MoF6 adsorbed on F-terminated amorphous HfO2 (6.7 F nm⁻²) (slab cell with a surface area of 1.19 nm²) was studied in transition-state theory on rev-vdW-DF2//r²SCAN+rVV10 (remark: not checked against measurements; includes a rearrangement of the surface; one patch of a glass that a learned potential made; the slab has a lower form), where its Arrhenius E_a for molecular desorption at 250 °C equals 0.95 eV, its log10 of the first-order rate constant for molecular desorption in s⁻¹ at 150 °C equals 6.7, its log10 of the first-order rate constant for molecular desorption in s⁻¹ at 250 °C equals 8.9, its log10 of the first-order rate constant for molecular desorption in s⁻¹ at 350 °C equals 10.3 and its log10 of the first-order rate constant for molecular desorption in s⁻¹ at 450 °C equals 11.4.
the gas-phase dissociative electron attachment e⁻ + SnMeI3 → SnMeI2 + I⁻ was studied in PBE0-D3(BJ)//ωB97X-D3(BJ) (remark: not checked against measurements), where its minimum energy thermochemically required for the reaction at 0 K equals -0.43 eV.
wurtzite GaN alloyed with Mg and Si at 12.5% and 12.5% of the cation sites, respectively (unstressed, disorder represented by a single Ga36Mg6Si6N48 quasirandom cell) was studied in HSE06 (remark: not checked against measurements), where its a equals 3.174 Å and its c-axis lattice parameter equals 5.144 Å.
Within r²SCAN, an interstitial metal atom, Cd, in a-SiN:H with hydrogen concentration of 20 at.% (charge state 0, averaged over cells) (remark: not checked against measurements; the glass is a bond-switching model; a lower path may be missing) is found to have a diffusion barrier for 10 Å of travel starting at the global-minimum site of 2.67 eV.
Within RPBE//rev-vdW-DF2, the reaction CCO* → C2* + O* on Ru(10-11) (remark: not checked against measurements) is found to have an energy change of the surface reaction, each species adsorbed on its own of 0.18 eV.
An In atom (neighbours O at 2.11, 2.13, 2.13, 2.20 and 2.27 Å; nearest metal In at 3.19 Å; 2.39 Å from the defect) at an O vacancy (charge +2; the missing O was bonded to 4 In; nearest metals In at 2.2 Å, In at 2.4 Å, In at 2.4 Å, In at 2.7 Å and In at 4.0 Å) in a-In2O3 was studied in r²SCAN (remark: such values missed their lab check, which had only other elements; a learned potential made the glass), where its ¹¹⁵In NMR quadrupolar coupling parameter C_Q equals -218 MHz and its η_Q equals 0.48.
gaseous Zn(OEt)⁺ (singlet, cation of: ethoxozinc) was studied in ωB97X-D3(BJ) (remark: the ion is at best metastable), where its Hirshfeld charge on Zn equals 0.99 e and its net charge on the OC2H5 ligand from Hirshfeld population analysis equals 0.01 e.
Within r²SCAN on r²SCAN+rVV10 geometries, a C atom (bonded to 2 H, O and C) of intact adsorbed EtOH on clean MgO(100) slab (θ = 0.71 nm⁻²) is found to have a ground-state Bader charge of C of 0.49 e, a final-state Bader charge of C, including the core-hole charge of -0.56 e and a Bader electrons gained by the adsorbate upon core-hole creation (overestimates the charge transfer) of 0.12.
Within rev-vdW-DF2, the reaction IrH(PF3)4(g) + 10 Al(CH3)2Cl(g) + 13 H2(g) → IrAl(s) + 5 Al(CH3)Cl2(g) + 4 AlF3(g) + 15 CH4(g) + 4 PH3(g) (remark: this method missed its lab check, putting depositions too far uphill) is found to have an electronic reaction energy ΔE_r of -18.25 eV, a ΔG_rxn (200 °C, each gas at 1 bar) of -19.02 eV, a ΔG_rxn (300 °C, each gas at 1 bar) of -19.41 eV and a ΔG_rxn (400 °C, each gas at 1 bar) of -19.74 eV.
the aqueous cleavage of the Si-N bond of Si(NH2)3-N(CH3)2 (a cluster model of SiCN) by OH⁻ (3 further explicit waters, etchant at 1 mol/L, associative path) was studied in r²SCAN-D4/SMD//B3LYP-D4 (remark: this method missed its lab check; in ωB97M-V/SMD it lies below a neighboring minimum, so is no barrier from that side), where its ΔG of TS2 vs. separated reactants (H transfer, 25 °C) equals 27.7 kJ mol⁻¹.
Within r²SCAN+rVV10, layered hexagonal (held flat) AlN with Ca on 4.17% of the cation sites and Zr on 4.17% of the cation sites (stress-free, one quasi-random Al44Ca2Zr2N48 cell) is found to have an average Bader charge per Al atom of 2.52 e, an average Bader charge per Ca atom of 1.38 e, an average Bader charge per Zr atom of 2.32 e and an average Bader charge per N atom of -2.46 e.
The etch step (*O)3Si(CH3) + HF(g) → (*O)2SiF(CH3) + *OH (HF breaking the Si-O back bond) on amorphous SiO2 with 4.1 Si-CH3 per nm² (at the Si that starts bonded to O at 1.62, O at 1.64, O at 1.67 and C at 1.85 Å, whose 1.62 Å bond breaks, 1.45 nm² cell) was studied in r²SCAN+rVV10 (remark: may include the release of crowding strain; one patch of a glass that a learned potential made; one site of one small amorphous model), where its length of the new silicon–fluorine bond in the reaction product equals 1.59 Å and its length of the new oxygen–hydrogen bond in the reaction product equals 0.96 Å.